Calculated properties

rock-salt HfN (space group Fm-3m), (001) surface, 9.0 Å film
functional: r2SCAN
remark: doubtful: it includes the strain energy of another functional's geometry
γ_surf: 1.72 J/m^2

CoFe (space group #65), (010)-oriented surface, 6.0 Å thin film
functional: EAM (force field)
γ_surf: 1.78 J/m^2